Simulation summary

Q: What does PBEsol give for GaN (gallium(III) nitride) (#186) (wurtzite phase, under uniaxial tensile stress in the [2$\bar{1}$$\bar{1}$0] direction) (remark: not checked against measurements)?
A: The engineering tensile strain at peak stress is 25 %.

Task: estimate the PBEsol result for Ru (Fm-3m) (in tension along [111], other stresses relaxed) (remark: not checked against measurements; in r2SCAN an instability sets in before the peak).
Answer: engineering tensile strain at peak stress 20 %

Q: What does RPBE give for GeTe (R3m) (polar rhombohedral structure, in tension along [10-10], other stresses relaxed) (remark: not checked against measurements; the functionals may not fail in the same way; the crystal gives way abruptly)?
A: The engineering tensile strain at peak stress is 2.5 %.

Task: estimate the PBEsol result for MoSi$_2$ (molybdenum disilicide) (#139) (C11b crystal, stretched in the [001] direction, cell otherwise free to relax) (remark: not checked against measurements; in r2SCAN an instability sets in before the peak).
Answer: engineering tensile strain at peak stress 17.5 %

Task: estimate the r2SCAN result for Cu (Fm-3m) (in tension along [100], other stresses relaxed) (remark: not checked against measurements; in r2SCAN an instability sets in before the peak).
Answer: engineering tensile strain at peak stress 37.5 %

Task: estimate the optB88-vdW result for C (carbon) (#194) (graphite-type structure, uniaxial tension along [10$\bar{1}$0], all other stress components relaxed) (remark: not checked against measurements).
Answer: engineering tensile strain at peak stress 18.5 %

Q: What does r2SCAN give for SiC (P63mc) (4H polytype, in tension along [10-11], other stresses relaxed) (remark: not checked against measurements)?
A: The engineering tensile strain at peak stress is 19.1 %.

Q: What does RPBE give for TaN (tantalum mononitride) (#187) (WC-type, uniaxial tension along [10$\bar{1}$0], other stress components relaxed) (remark: not checked against measurements)?
A: The engineering tensile strain at peak stress is 18.8 %.

Task: estimate the PBEsol result for RuAl (ruthenium aluminide) (#221) ([110] tensile deformation with full transverse and shear relaxation) (remark: not checked against measurements; in r2SCAN an instability sets in before the peak).
Answer: engineering tensile strain at peak stress 27.5 %

Q: What does RPBE give for Ga$_2$O$_3$ (gallia) (#12) (β-Ga2O3 structure, b < c < a, β = 104°, uniaxial tensile stress along [100]) (remark: not checked against measurements)?
A: The engineering tensile strain at peak stress is 7.5 %.

Task: estimate the r2SCAN result for NbN (niobium mononitride) (#225) ([100] tensile deformation with full transverse and shear relaxation) (remark: not checked against measurements; in r2SCAN the structure is unstable, or nearly so, even before it's strained; earlier instabilities weren't tested).
Answer: engineering tensile strain at peak stress 12.5 %

Task: estimate the r2SCAN result for GaAs (gallium(III) arsenide) (#216) ([110] tensile deformation with full transverse and shear relaxation) (remark: not checked against measurements).
Answer: engineering tensile strain at peak stress 25 %

Q: What does r2SCAN give for CdTe (cadmium telluride) (#216) ([110] tensile deformation with full transverse and shear relaxation) (remark: not checked against measurements)?
A: The engineering tensile strain at peak stress is 23.8 %.

Q: What does r2SCAN give for Mo (molybdenum) (#229) ([211] tensile deformation with full transverse and shear relaxation) (remark: not checked against measurements)?
A: The engineering tensile strain at peak stress is 20 %.

Q: What does PBEsol give for InP (F-43m) (in tension along [221], other stresses relaxed) (remark: not checked against measurements)?
A: The engineering tensile strain at peak stress is 20 %.

Q: What does r2SCAN give for BaTiO$_3$ (barium titanium oxide) (#99) (tetragonal perovskite structure, in tension along [001], other stresses relaxed) (remark: not checked against measurements; in r2SCAN the structure is unstable, or nearly so, even before it's strained; another distortion may set in much earlier; the structure may change to another form before the highest stress; the functionals may not fail in the same way; earlier instabilities weren't tested)?
A: The engineering tensile strain at peak stress is 53.6 %.

Task: estimate the PBEsol result for Ta (tantalum metal) (#229) ([221] tensile deformation with full transverse and shear relaxation) (remark: not checked against measurements; in r2SCAN an instability sets in before the peak).
Answer: engineering tensile strain at peak stress 30 %

Task: estimate the RPBE result for Au (gold) (#225) ([100] tensile deformation with full transverse and shear relaxation) (remark: not checked against measurements; in r2SCAN an instability sets in before the peak).
Answer: engineering tensile strain at peak stress 30 %

Task: estimate the RPBE result for Al (Fm-3m) (in tension along [111], other stresses relaxed) (remark: not checked against measurements; in r2SCAN an instability sets in before the peak).
Answer: engineering tensile strain at peak stress 30 %

Q: What does PBEsol give for AlN (aluminum nitride) (#186) (wurtzite phase, under uniaxial tensile stress in the [10$\bar{1}$0] direction) (remark: not checked against measurements; the crystal gives way abruptly)?
A: The engineering tensile strain at peak stress is 14.4 %.

Q: What does RPBE give for AuAl$_2$ (purple gold) (#225) (cubic fluorite phase, [110] tensile loading, zero lateral and shear stresses) (remark: not checked against measurements)?
A: The engineering tensile strain at peak stress is 20 %.

Q: What does PBEsol give for W (Im-3m) (in tension along [221], other stresses relaxed) (remark: not checked against measurements)?
A: The engineering tensile strain at peak stress is 25 %.

Q: What does r2SCAN give for Rh (metallic rhodium) (#225) ([210] tensile deformation with full transverse and shear relaxation) (remark: not checked against measurements)?
A: The engineering tensile strain at peak stress is 10 %.

Task: estimate the PBEsol result for TiN (Fm-3m) (in tension along [111], other stresses relaxed) (remark: not checked against measurements; in r2SCAN an instability sets in before the peak).
Answer: engineering tensile strain at peak stress 42.5 %

Task: estimate the r2SCAN result for PtAl$_2$ (platinum dialuminide) (#225) (cubic fluorite phase, [111] tensile loading, zero lateral and shear stresses) (remark: not checked against measurements; in r2SCAN an instability sets in before the peak).
Answer: engineering tensile strain at peak stress 32.5 %

Task: estimate the r2SCAN result for TaAl3 (I4/mmm) (D022 structure, in tension along [110], other stresses relaxed) (remark: not checked against measurements).
Answer: engineering tensile strain at peak stress 17.5 %

Q: What does PBEsol give for RuSi (Pm-3m) (in tension along [100], other stresses relaxed) (remark: not checked against measurements; in r2SCAN an instability sets in before the peak)?
A: The engineering tensile strain at peak stress is 10 %.

Task: estimate the RPBE result for LiNbO$_3$ (LN) (#161) (LiNbO$_3$-type, uniaxial tension along [2$\bar{1}$$\bar{1}$3], other stress components relaxed) (remark: not checked against measurements).
Answer: engineering tensile strain at peak stress 5.5 %

Q: What does PBEsol give for AlAs (F-43m) (in tension along [110], other stresses relaxed) (remark: not checked against measurements)?
A: The engineering tensile strain at peak stress is 20 %.

Q: What does r2SCAN give for Si3N4 (P63/m) (β-Si3N4-type structure, in tension along [2-1-13], other stresses relaxed) (remark: not checked against measurements)?
A: The engineering tensile strain at peak stress is 19.2 %.

Q: What does r2SCAN give for ZnO (P63mc) (wurtzite structure, in tension along [2-1-10], other stresses relaxed) (remark: not checked against measurements)?
A: The engineering tensile strain at peak stress is 17.5 %.

Task: estimate the PBEsol result for TiSi$_2$ (titanium disilicide) (#70) (structure type C54, axis convention c > a > b, tensile axis [011], other σ$_{ij}$ = 0) (remark: not checked against measurements; in r2SCAN an instability sets in before the peak).
Answer: engineering tensile strain at peak stress 17.5 %